Calculated properties

1. CsRbAl2Te4 (C2/c): HSE06 calculated minimum direct energy gap 2.86 eV, calculated band gap with SOC 2.78 eV
2. orthorhombic LiO6SbSnZn (Pnn2, #34), atoms: as cut: G0W0 from r²SCAN calculated fundamental band gap from G₀W₀ 4.43 eV
3. triclinic C11InK19N22Sn (P1, #1): HSE06 calculated Eg 3.66 eV
4. cubic ordered Cu3Sb0.5As0.5 (I2_13, #199): r²SCAN modulus of rigidity (G) 29 GPa, E 80 GPa
5. tetragonal Cl4S8SnZn8 (P-42m, #111): r²SCAN+rVV10 modulus of rigidity (G) 20 GPa, E 51 GPa
6. orthorhombic GaS2Sc2SiSrY (Pmmn, #59): r²SCAN formation energy per atom -1.55 eV atom⁻¹
7. β-TeO2 (Pbca): r²SCAN+D4 modulus of rigidity (G) 19 GPa, E 48 GPa [experiment: TeO2 (P41212): Young's modulus 45 GPa; TeO2 (amorphous): shear modulus 20.6 GPa (298 K, ultrasonic)]
8. monoclinic C3Nb4 (C2/c, #15): r²SCAN+rVV10 formation energy per atom -0.70 eV atom⁻¹
9. hexagonal Be3N3Ta (P6_3/mmc, #194), neutral vacant N site (Va(N)), under nitrogen-rich conditions: r²SCAN E_form 4.37 eV
10. hexagonal Mo4ReS12Ta (P-6, #174): r²SCAN+rVV10 ρ 5.76 g/cm^3, energy relative to the most stable decomposition products -16 meV atom⁻¹, cohesive energy of the solid 5.26 eV atom⁻¹
11. rhombohedral CuMg2Zn3 (R-3m, #166), (10-11) face: r²SCAN E_surf 1.19 J m-2
12. rhombohedral As15BeIn15S (R3m, #160): HSEsol formation energy per atom -0.35 eV atom⁻¹